Computed values

## tetragonal NiB [I41/amd]
HSEsol results
density of states within about 0.2 eV of the Fermi level: 0.420 states/eV per atom

## Sc2ZrCoCu2Al3 [Amm2], (010) surface, 5.7 Å film
HISS results
density of states within about 0.2 eV of the Fermi level: 0.570 states/eV per atom

## tetragonal CaPt2Ga2 (100) [I4/mmm], 6.1 Å film
hybrid DFT (HSE06) results
remark: doubtful
density of states within about 0.2 eV of the Fermi level: 0.269 states/eV per atom

## rhombohedral TiIr2RhAl4 (11-20) [R-3m], 6.4 Å film
hybrid DFT (HSE06) results
remark: not the ground state
density of states within about 0.2 eV of the Fermi level: 0.275 states/eV per atom
spin polarisation near the Fermi level: 18.93 %
largest spin moment on one atom: 1.101 μB